| Compound | Symmetry | Case | Theory | Result |
|---|---|---|---|---|
| tetragonal Nb6Ta | I4/mmm | - | r2SCAN | unit-cell edge length a 3.303 Å; c-axis lattice parameter 23.13 Å; crystallographic density Dx 9.720 g/cc; mean nearest-neighbour (NN) spacing 2.858 Å; minimum nearest-neighbour distance 2.854 Å |
| hexagonal In2Ni3 | P63/mmc | - | r2SCAN | unit-cell edge length a 5.216 Å; c-axis lattice parameter 12.80 Å; crystallographic density Dx 8.931 g/cc; mean nearest-neighbour (NN) spacing 2.579 Å; minimum nearest-neighbour distance 2.549 Å |
| rhombohedral AgPdPt2Sc4 | R-3m | Hf(Sc) (8-fold site), substitution level 1/16 | r2SCAN | unit-cell edge length a 4.690 Å; c-axis lattice parameter 22.94 Å; average distance from the dopant site to its 8 nearest neighbors 2.826 Å; per-atom volume change ΔV/V0 0.305 % |
| cubic Sc4Ge3 | I-43d | - | r2SCAN | unit-cell edge length a 8.256 Å |
| Fe5Pt3 | Cmmm | - | r2SCAN | unit-cell edge length a 7.390 Å; lattice parameter b 7.613 Å; c-axis lattice parameter 3.859 Å |
| monoclinic PtFe9Mn2 | P2/m | Li(Mn), substitution level 1/6 | PBEsol | unit-cell edge length a 6.361 Å; lattice parameter b 2.809 Å; c-axis lattice parameter 8.035 Å; average distance from the dopant site to its 14 nearest neighbors 2.610 Å; per-atom volume change ΔV/V0 0.285 % |
| triclinic SnPd8As2 | P-1 | Au(Pd) (13-fold site), substitution level 1/24 | r2SCAN | unit-cell edge length a 4.806 Å; lattice parameter b 5.743 Å; c-axis lattice parameter 7.290 Å; average distance from the dopant site to its 13 nearest neighbors 2.926 Å; per-atom volume change ΔV/V0 0.602 % |
| monoclinic Ni2Ti3Si4 | C2/m | - | r2SCAN | unit-cell edge length a 9.273 Å; lattice parameter b 3.837 Å; c-axis lattice parameter 7.346 Å; crystallographic density Dx 5.090 g/cc; mean nearest-neighbour (NN) spacing 2.331 Å; angle β between the conventional lattice vectors a and c 111.3 ° |